Compound & Case & Method & Remark & Result \\
\hline
interstitial O near the interface of amorphous SiO2 on amorphous InGaZnO4 & 1.8 Å into the amorphous InGaZnO4 from interface 1, bonded to 1 In + 1 Si + 1 Zn at charge +2, bonded to 1 In + 1 Si + 1 Zn at charge -2 & r2SCAN & one site in one model; includes a wider rearrangement of the stack; the defect moves or rebonds away from this site; not converged with the cell's size; its depth differs with its charge; the same calculation in HSE06 missed its lab check & 0/-2 CTL referenced to the VBM of amorphous InGaZnO$_4$ 0.99 eV \\
interstitial O near the interface of amorphous Al2O3 on amorphous InGaZnO4 & 1.5 Å into the amorphous InGaZnO4 from interface 2, bonded to 1 In + 2 O at charge +2, bonded to 1 Al + 1 Ga + 1 In + 1 Zn at charge -2 & HISS & one site in one model; not converged with the cell's size; the same calculation in HSE06 missed its lab check & +2/+1 CTL referenced to the VBM of amorphous InGaZnO$_4$ 1.18 eV \\